Simulation summary

compound & space group & system & functional & outer atoms move out from slab middle (Ag) [Å] & outer atoms move out from slab middle (F) [Å] \\
\hline
BaAgTeF & P4/nmm & (102) surface, ending in AgF over Te & r2SCAN+rVV10 & -0.60 & -0.11 \\